compound & symmetry & case & method & remark & result \\
\hline
Cu₈Ag₃ & C2/m, no. 12 & - & DFT-LDA & - & density of states within about 0.4 eV of the Fermi level 0.284 states/eV per atom \\
Nb₅Al₃C & P6₃/mcm, no. 193 & - & MS0 & - & density of states within about 0.4 eV of the Fermi level 0.484 states/eV per atom \\
Sr₃MnFeO₇ & Cmmm, no. 65 & - & DFT (PBEsol) & - & density of states within about 0.4 eV of the Fermi level 0.282 states/eV per atom; spin polarisation near the Fermi level 10.02 %; shear modulus (Hill average) 81.55 GPa; Young's modulus (Hill average) 205.7 GPa; largest spin moment on one atom 2.741 μB; energy relative to the I4mm order 5.769 meV/atom \\
ordered Zr₀.₅Ti₁.₅B & P-1, no. 2 & - & hybrid DFT (HSE06) & - & density of states within about 0.4 eV of the Fermi level 0.434 states/eV per atom \\
Fe3Ir8 & C2/m & - & DFT (PBEsol) & - & density of states within about 0.4 eV of the Fermi level 1.058 states/eV per atom; spin polarisation near the Fermi level 1.11 %; shear modulus (Hill average) 185.3 GPa; Young's modulus (Hill average) 460.7 GPa; largest spin moment on one atom 2.342 μB; Poisson's ratio (Hill average) 0.243 \\
VPt₂S₂Se₄ & P-3m1, no. 164 & ferromagnetic (10-10) sheets with alternating magnetization & DFT-LDA & - & density of states within about 0.4 eV of the Fermi level 0.485 states/eV per atom; largest spin moment on one atom 1.294 μB \\
NbMoSe₄ & P-3m1, no. 164 & -3% strain along [11-20], no Poisson relaxation & DFT-LDA & - & density of states within about 0.4 eV of the Fermi level 0.410 states/eV per atom \\
Rh₄Au₂Ni₅ & P-1, no. 2 & at the lattice parameters of Co₂Rh₄Ni₅ & DFT-LDA & - & density of states within about 0.4 eV of the Fermi level 1.556 states/eV per atom; largest spin moment on one atom 0.002 μB \\
Co5Ga6 & Immm & - & MS-PBEl & doubtful: the average over energy may be far from the value at the Fermi level itself, and can even change the other way & density of states within about 0.4 eV of the Fermi level 0.450 states/eV per atom \\
Y₈C₂BiAs₃ & Amm2, no. 38 & at the lattice parameters of Y₈C₂BiSb₃ & DFT (r2SCAN) & - & density of states within about 0.4 eV of the Fermi level 0.715 states/eV per atom \\
Ru₄Cu₂NiAl₇ & C2/m, no. 12 & - & hybrid DFT (HSE06) & - & density of states within about 0.4 eV of the Fermi level 0.253 states/eV per atom \\
Cu₂SiSe₃ & Cm, no. 8 & Cm ordering, 50% unlike pairs & v2-sregTM & - & density of states within about 0.4 eV of the Fermi level 0.273 states/eV per atom \\
CoNiAu₂Sn₈ & Cmmm, no. 65 & - & DFT (r2SCAN) & - & density of states within about 0.4 eV of the Fermi level 0.441 states/eV per atom; energy relative to the I4/mmm order -1.166 meV/atom \\
MnFeCo₂Pt₆ & P2₁/m, no. 11 & - & DFT (PBEsol) & not the ground state & density of states within about 0.4 eV of the Fermi level 1.006 states/eV per atom; spin polarisation near the Fermi level -23.11 %; largest spin moment on one atom 3.636 μB \\
C₁₀Br₂₂ & P-1, no. 2 & -0.8% isotropic strain within the (100) plane & r2SCAN+D3(BJ) & - & density of states within about 0.4 eV of the Fermi level 0.161 states/eV per atom; energy relative to the unstrained cell 0.250 meV/atom; mean in-plane stress, positive in tension -0.166 GPa \\
Ba₅YC₆ & C2/m, no. 12 & - & DFT-LDA & - & density of states within about 0.4 eV of the Fermi level 1.110 states/eV per atom \\
ordered Hf₀.₅Ti₀.₅AuCuIn & I-4, no. 82 & - & DFT-LDA & - & density of states within about 0.4 eV of the Fermi level 0.730 states/eV per atom \\
Sc₆CrIr₅ & Immm, no. 71 & under 6 GPa pressure & BLYP & - & density of states within about 0.4 eV of the Fermi level 0.536 states/eV per atom; spin polarisation near the Fermi level -29.39 %; largest spin moment on one atom 2.906 μB \\
MnAu₅ & Pmmn, no. 59 & +2.4% isotropic strain within the (100) plane & DFT (PBEsol) & - & density of states within about 0.4 eV of the Fermi level 0.391 states/eV per atom; spin polarisation near the Fermi level -25.30 %; largest spin moment on one atom 3.963 μB; mean in-plane stress, positive in tension 2.020 GPa \\
W₅S₈ & C2/m, no. 12 & - & DFT (PBEsol) & - & density of states within about 0.4 eV of the Fermi level 0.505 states/eV per atom \\
ThBi & Imma, no. 74 & - & DFT (r2SCAN) & - & density of states within about 0.4 eV of the Fermi level 0.938 states/eV per atom; highest zone-centre vibration of the computed cell 127.9 cm⁻¹ \\
Nb₃HfSi₂Sn₂ & P-6m2, no. 187 & - & HSEsol & - & density of states within about 0.4 eV of the Fermi level 0.389 states/eV per atom \\
HfTi₂PdNi₃P₄ & Pm, no. 6 & under 4 GPa pressure & DFT (PBEsol) & - & density of states within about 0.4 eV of the Fermi level 0.368 states/eV per atom \\
AgCu2O4 & Imma & - & rSCAN & - & density of states within about 0.4 eV of the Fermi level 0.435 states/eV per atom \\